Calculated properties

We ran ωB97M-V//ωB97X-D3(BJ) on the gas-phase unimolecular decomposition of the Ti(SH)₂ cation to the Ti(SH) cation and neutral SH (remark: not checked against measurements) and found that its energy of dissociation at 0 K is 2.78 eV.
We ran ωB97M-V//ωB97X-D3(BJ) on Co⁺ production from gas-phase CoBr⁺ by loss of atomic bromine (remark: not checked against measurements; the double hybrid and the other functionals disagree; includes a large, rough spin-orbit shift) and found that its energy of dissociation at 0 K is 2.18 eV.
We ran ωB97M-V//ωB97X-D3(BJ) on the gas-phase dissociation MoCp2H⁺ → MoCpH + Cp⁺ (remark: not checked against measurements; a ground state's spin is unsure) and found that its energy of dissociation at 0 K is 7.22 eV.
We ran ωB97M-V//ωB97X-D3(BJ) on the gas-phase dissociation n-C3F7I⁺ → CF3CFCF2I⁺ (rearranged) + F (parent molecule: heptafluoro-1-iodopropane) (remark: not checked against measurements) and found that its energy of dissociation at 0 K is 3.20 eV.
When the gas-phase dissociation SiMeBr⁺ → SiBr⁺ + CH3 is calculated with ωB97M-V//ωB97X-D3(BJ) (remark: not checked against measurements), the energy of dissociation at 0 K is 1.79 eV.
When the gas-phase dissociation MoCpH(CO)⁻ → MoCp(CO)⁻ + H is calculated with ωB97M-V//ωB97X-D3(BJ) (remark: not checked against measurements; a ground state's spin is unsure), the energy of dissociation at 0 K is 3.26 eV.
We ran ωB97M-V//ωB97X-D3(BJ) on the gas-phase dissociation SiMe2I2⁻ → SiMe2I⁻ + I (remark: not checked against measurements) and found that its energy of dissociation at 0 K is 2.11 eV.
When the gas-phase dissociation NEtMe2⁺ → (CH3)2NCHCH3 + H⁺ (parent molecule: ethyldimethylamine) is calculated with ωB97M-V//ωB97X-D3(BJ) (remark: not checked against measurements), the energy of dissociation at 0 K is 9.69 eV.
When the gas-phase dissociation CuCl(NMe3)⁺ → CuCl⁺ + NMe3 is calculated with ωB97M-V//ωB97X-D3(BJ) (remark: not checked against measurements; the double hybrid and the other functionals disagree), the energy of dissociation at 0 K is 3.34 eV.
We ran ωB97M-V//ωB97X-D3(BJ) on the gas-phase dissociation MoCl3(OMe)⁺ → MoCl2(OMe) + Cl⁺ (remark: not checked against measurements) and found that its energy of dissociation at 0 K is 8.10 eV.
We ran ωB97M-V//ωB97X-D3(BJ) on the reaction AsCl₂(SH)⁺(g) → AsCl(SH)(g) + Cl⁺(g) (remark: not checked against measurements) and found that its energy of dissociation at 0 K is 6.41 eV.
When the gas-phase dissociation HfCp(OMe)2⁻ → Hf(OMe)2⁻ + Cp is calculated with ωB97M-V//ωB97X-D3(BJ) (remark: not checked against measurements; more diffuse functions might bind the anion more; the ion is at best metastable), the energy of dissociation at 0 K is 3.97 eV.
When bond cleavage in gaseous RhH(CO)₂⁻ yielding Rh(CO)₂⁻ and a neutral H atom is calculated with ωB97M-V//ωB97X-D3(BJ) (remark: not checked against measurements; unsure, as CCSD(T) disagrees), the energy of dissociation at 0 K is 2.19 eV.
We ran ωB97M-V//ωB97X-D3(BJ) on the gas-phase dissociation NbMe3⁺ → NbMe2 + CH3⁺ (remark: not checked against measurements) and found that its energy of dissociation at 0 K is 6.13 eV.
When the gas-phase dissociation GaPhCl2⁻ → GaPhCl⁻ + Cl is calculated with ωB97M-V//ωB97X-D3(BJ) (remark: not checked against measurements), the energy of dissociation at 0 K is 3.47 eV.
When the gas-phase dissociation SiMe2(OSiMe3)2⁺ → (CH3)3SiOSi(CH3)2OSi(CH2)(CH3)2⁺ (rearranged) + H (parent molecule: octamethyltrisiloxane) is calculated with ωB97M-V//ωB97X-D3(BJ) (remark: not checked against measurements), the energy of dissociation at 0 K is 1.13 eV.
We ran ωB97M-V//ωB97X-D3(BJ) on the gas-phase dissociation CFClBr⁺ → CFBr + Cl⁺ (remark: not checked against measurements) and found that its energy of dissociation at 0 K is 7.53 eV.
We ran ωB97M-V//ωB97X-D3(BJ) on the reaction InCl₃⁺(g) → InCl₂⁺(g) + Cl(g) (remark: not checked against measurements) and found that its energy of dissociation at 0 K is 0.77 eV.
We ran ωB97M-V//ωB97X-D3(BJ) on the gas-phase dissociation HfMe(NMe2)⁻ → HfMe + NMe2⁻ (remark: not checked against measurements; more diffuse functions might bind the anion more) and found that its energy of dissociation at 0 K is 3.56 eV.
When the gas-phase dissociation SnMe3I⁺ → SnMe2I⁺ + CH3 is calculated with ωB97M-V//ωB97X-D3(BJ) (remark: not checked against measurements), the energy of dissociation at 0 K is 1.15 eV.
When the gas-phase dissociation ReH3⁻ → ReH2 + H⁻ is calculated with ωB97M-V//ωB97X-D3(BJ) (remark: not checked against measurements; a ground state's spin is unsure; the ion may have a lower form), the energy of dissociation at 0 K is 3.32 eV.
We ran ωB97M-V//ωB97X-D3(BJ) on the gas-phase dissociation Ga(NEtMe)2⁺ → Ga(NEtMe) + NEtMe⁺ (rearranged) (remark: not checked against measurements) and found that its energy of dissociation at 0 K is 0.33 eV.
We ran ωB97M-V//ωB97X-D3(BJ) on removal of one neutral OH fragment from the free SnF(OH)₃⁻ ion to leave SnF(OH)₂⁻ (remark: not checked against measurements) and found that its energy of dissociation at 0 K is 1.73 eV.
When the gas-phase dissociation PHMe⁺ → PH⁺ + CH3 is calculated with ωB97M-V//ωB97X-D3(BJ) (remark: not checked against measurements), the energy of dissociation at 0 K is 4.34 eV.